DFT results

crystal; symmetry; system; theory; result; experimental value
cubic BAs; F-43m; neutral B vacancy, 54-atom cell; GGA-PBEsol; "calculated largest energy gap near the Fermi level 0.599 eV; calculated E_LUMO − E_HOMO 0.000 eV"; undoped BAs (zincblende, F-43m): band gap = 1.82 eV
aluminium tetraoxycarbide; Cmc21; N_O (site 3 of 3), 1 in 16; PBE0@PBE; "calculated largest energy gap near the Fermi level 2.727 eV; calculated E_LUMO − E_HOMO 2.725 eV; net spin magnetic moment per cell 1 μ_B; maximum local spin moment 0.218 μ_B"; -
MgZn2S3; R3m; -; HSE03; "calculated largest energy gap near the Fermi level 3.225 eV; calculated E_LUMO − E_HOMO 3.225 eV"; -
titania; Fd-3m; Ge_Ti, 1 in 8; GGA-PBEsol; "calculated largest energy gap near the Fermi level 3.429 eV; calculated E_LUMO − E_HOMO 3.429 eV"; undoped TiO2 (phase not stated): band gap = 3.2 eV (pure)
Li4H3ZnN3; Imm2; -; PBE+D3(BJ); "calculated largest energy gap near the Fermi level 2.069 eV; calculated E_LUMO − E_HOMO 2.069 eV"; -
Si5GeN8; Cc; -; HSE06@PBE; "calculated largest energy gap near the Fermi level 5.810 eV; calculated E_LUMO − E_HOMO 5.810 eV"; -
Sn2Ge3SiN8; Cm; -; HSE06; "calculated largest energy gap near the Fermi level 2.436 eV; calculated E_LUMO − E_HOMO 2.436 eV"; -
Li4Zn4As3P; P-43m; Li_Zn⁰, 24-atom cell; LDA; "calculated largest energy gap near the Fermi level 0.911 eV; calculated E_LUMO − E_HOMO 0.000 eV"; -